Computed values

We ran r2SCAN+rVV10 on Cs2ZrSnTe4(010) in No. 13 and found that its surface energy is 0.3 J/m2.
We ran r2SCAN on Ni4Co4Ga3O16 in P-4m2 and found that its bulk modulus is 190 GPa.
When V2W3O14 in No. 59 is calculated with r2SCAN+D4, the formation energy is -2.4 eV/atom.
When Fe8MoO3(PO4)(P2O7)3 in P1 is calculated with r2SCAN+U, the volume is 11 Å³/atom.